(100)-oriented beta-ZnC2O4 surface
functional: r²SCAN
E_vac − E_VBM: 7.74 eV